First-principles data

Formula & Symmetry & Functional & Result \\
\hline
ScIr$_3$Al$_2$ & P4/mmm & r²SCAN & mean Bader basin volume (Sc) 9.2 Å³; mean Bader basin volume (Ir) 22.9 Å³; mean Bader basin volume (Al) 4.4 Å³ \\
Ti2Ni2Sb & P4/mbm & r²SCAN & mean Bader basin volume (Ti) 10.4 Å³; mean Bader basin volume (Ni) 15.5 Å³; mean Bader basin volume (Sb) 22.7 Å³ \\
AgSn(SO4)2 & R-3 & r²SCAN & mean Bader basin volume (Ag) 19.2 Å³; mean Bader basin volume (Sn) 13.8 Å³; mean Bader basin volume (S) 3.5 Å³; mean Bader basin volume (O) 13.9 Å³ \\
BiPd$_2$F$_8$ & C2/m & r2SCAN+rVV10 & mean Bader basin volume (Bi) 17.1 Å³; mean Bader basin volume (Pd) 13.8 Å³; mean Bader basin volume (F) 14.2 Å³ \\
LiBF$_4$ & P3$_1$21 & r²SCAN & mean Bader basin volume (Li) 3.1 Å³; mean Bader basin volume (B) 1.0 Å³; mean Bader basin volume (F) 16.8 Å³ \\
K2Cu2MgCl6 & C2/m & r2SCAN+rVV10 & mean Bader basin volume (K) 21.7 Å³; mean Bader basin volume (Cu) 15.2 Å³; mean Bader basin volume (Mg) 5.5 Å³; mean Bader basin volume (Cl) 30.6 Å³ \\
Tl$_2$Pb$_2$InBr$_7$ & Imm2 & r2SCAN+rVV10 & mean Bader basin volume (Tl) 32.7 Å³; mean Bader basin volume (Pb) 26.9 Å³; mean Bader basin volume (In) 33.1 Å³; mean Bader basin volume (Br) 39.4 Å³ \\
KSeH & P21/m & r2SCAN+rVV10 & mean Bader basin volume (K) 22.3 Å³; mean Bader basin volume (H) 8.3 Å³; mean Bader basin volume (Se) 44.0 Å³ \\
Sc$_4$PtAgAu$_2$ & R$\bar{3}$m & r²SCAN & mean Bader basin volume (Sc) 11.0 Å³; mean Bader basin volume (Pt) 29.0 Å³; mean Bader basin volume (Ag) 23.6 Å³; mean Bader basin volume (Au) 28.0 Å³ \\
Ta$_2$B & I4/mcm & r²SCAN & mean Bader basin volume (Ta) 14.6 Å³; mean Bader basin volume (B) 11.5 Å³ \\
FrZnCmSe$_3$ & Cmcm & r2SCAN+rVV10 & mean Bader basin volume (Fr) 42.2 Å³; mean Bader basin volume (Zn) 14.5 Å³; mean Bader basin volume (Cm) 20.1 Å³; mean Bader basin volume (Se) 36.9 Å³ \\
Cs$_2$HgPuCl$_6$ & Pmmn & r2SCAN+rVV10 & mean Bader basin volume (Cs) 39.3 Å³; mean Bader basin volume (Hg) 41.4 Å³; mean Bader basin volume (Pu) 17.8 Å³; mean Bader basin volume (Cl) 33.2 Å³ \\